Computed values

At the a mean-field microkinetic model on rev-vdW-DF2 (worse than guessing on published processes) level, three-step thermal ALD of Ir on the Ir(111) surface with sequential IrH(CO)<sub>4</sub>, NH<sub>3</sub> and H<sub>2</sub> exposures (doses: 10 Pa for 2 s then 100 Pa for 10 s then 100 Pa for 10 s, with 5 s purges) (remark: this model missed its lab check; the model has no sink for the precursor's carbon, so any that stays limits growth; unlimited, CVD-like growth from an endless supply of gas) shows a net Ir growth per cycle (400 °C) of 120000 atoms/nm². At the a mean-field microkinetic model on optB88-vdW//rev-vdW-DF2 (worse than guessing on published processes) level, the IrH(PF<sub>3</sub>)<sub>4</sub>–purge–SiHCl<sub>3</sub>–purge–H<sub>2</sub>–purge sequence for thermal ALD of IrSi on the Si-terminated IrSi(011) substrate (lattice constants b < a < c) (doses: 10 Pa for 2 s then 100 Pa for 10 s then 100 Pa for 10 s, with 5 s purges) (remark: this model missed its lab check; growth from the precursor alone may be false; some by-products' volatility is assumed; saturation is unsure, as dense layers rebuild the surface; no growth of IrSi; that may be false, as this functional puts deposition too far uphill; not yet steady) shows a net Ir growth per cycle (200 °C) of 0.00 atoms/nm², a net Si growth per cycle (200 °C) of 0.011 atoms/nm², a net Ir growth per cycle (300 °C) of 0.040 atoms/nm² and a net Si growth per cycle (300 °C) of 0.055 atoms/nm².